r2SCAN+rVV10 predicts that triclinic NaTc₁₂Br₂₅ (P1̄) has a magnetic moment of 0.00 μB/atom.
r2SCAN+rVV10 predicts that orthorhombic TaNiTe₂ (Pmna) has a field gradient Vzz (Ni) of 1.47 ×10²¹ V/m², a field gradient's asymmetry (Ni) of 0.51, a quadrupole coupling size (Ni) of 5.74 MHz, a highest NQR line (Ni) of 2.99 MHz, a field gradient Vzz (Ta) of 17.3 ×10²¹ V/m² and a field gradient's asymmetry (Ta) of 0.12.
r2SCAN+rVV10 shifted to the HSE06 gap predicts that K3Sc3ZrSe8 (R-3m) has a calculated onset above band gap of 0.19 eV, an onset of direct absorption at 10 per μm of 2.74 eV, a direct absorption at 589 nm of 1.4 per μm and an efficiency of an ideal solar cell 0.5 μm thick by direct absorption of 19.4 %.
r²SCAN gives monoclinic Y₃Au₇Si₄ (C2/m) an interband ε2 (3 eV) of 14 and an interband ε2 (5 eV) of 7.5.
r²SCAN predicts that orthorhombic CaNi₅Zn₇ (Imm2) has an absorption of a small sphere in water (400 to 700 nm) of 17 μm²/μm³ and an absorption of a small sphere in water (700 to 1350 nm) of 4.6 μm²/μm³.
r²SCAN gives monoclinic ZrAg₉ (C2/m) (remark: metallic, and in good metals electrons carry most of the heat) a bulk over shear modulus of 3.26, a longitudinal sound speed of 3.91 km/s, a transverse sound speed of 1.82 km/s, a mean sound speed of 2.05 km/s, a Debye temperature of 235 K and a minimum lattice thermal conductivity of 0.62 W/(m K).
r²SCAN predicts that trigonal Ta₁₀Ge₆B (P3̄1m) has a mean Bader basin volume (Ta) of 14.9 Å³, a mean Bader basin volume (Ge) of 17.9 Å³ and a mean Bader basin volume (B) of 12.0 Å³.
r²SCAN gives orthorhombic KSnO(AsO₄) (Pna2₁) an electrons per atom (filled shells, K 3p) of 6.0, a band centre from the valence band top (filled shells, K 3p) of -11.31 eV, an electrons per atom (filled shells, Sn 5s) of 0.7, a band centre from the valence band top (filled shells, Sn 5s) of -6.76 eV, an electrons per atom (filled shells, Sn 5p) of 0.9 and a band centre from the valence band top (filled shells, Sn 5p) of -4.09 eV.
r2SCAN+U+rVV10 gives monoclinic Fe₂GaCl₈ (Cm) a mean Bader charge (Fe) of 1.46 e, a mean Bader charge (Ga) of 1.67 e and a mean Bader charge (Cl) of -0.57 e.
r²SCAN predicts that ZrNiRhGa (I-4m2) has a states at the Fermi level of 0.22 per eV per atom.
r²SCAN predicts that orthorhombic Ba₂Au₃Zn (Fmmm) has a width of hyperbolic range of 0.00 eV and a mean interband ε2 from 800 to 2500 nm of 17.
r²SCAN predicts that rhombohedral Y₂AgZn₁₆ (R3m) has a resistivity times mean free path along worst axis of 22.6 ×10⁻¹⁶ Ω m².